Calculated properties

[DFT-r2SCAN] Ag8O27Ru8 (space group C222), neutral vacant O site (Vac(O)): net moment change per monovacancy (ΔM_vac) = 0.01 μB
[r²SCAN+rVV10] RhBi4 (space group Ia-3d): G-modulus = 15 GPa, Young's modulus E = 41 GPa
[DFT-r2SCAN] CuMnS2 (space group C2/m), (110) surface: electron work function = 5.07 eV
[DFT-PBEsol] Au2BaGa4Pt (space group P4/mmm): cell volume per atom = 20.4 Å3/atom
[DFT-HSE06] Al16AuGa8In7O48 (space group P2): computed E_gap with SO coupling = 2.45 eV, density = 4.93 g/cm^3, decomposition energy (negative if stable) = 120 meV atom⁻¹
[r²SCAN+U] O2Ti (space group C2/m): density = 3.77 g/cm^3, decomposition energy (negative if stable) = 18 meV atom⁻¹; vs measured: O2Ti (rutile, P42/mnm): density 4.23 g/cm³
[r²SCAN+U] O8P2Rb2V (space group P-1), element: Li: computed band gap after filling with lithium = 1.66 eV
[DFT-r2SCAN] C6In4Ti9 (space group R-3m): formation energy from the elements = -0.82 eV atom⁻¹
[DFT-r2SCAN] N7O2Zr8 (space group R-3m): cell volume per atom = 12.4 Å3/atom
[DFT-HSE06] AlGdO4Sr (space group Cmcm): computed band gap = 4.72 eV
[DFT-r2SCAN] quaternary Heusler CoMnNiSn (space group F-43m), (111) surface: surface energy per unit area = 1.93 J/m^2
[DFT-HSE06] CuKLaO6W (space group P2_1/m): formation energy from the elements = -2.26 eV atom⁻¹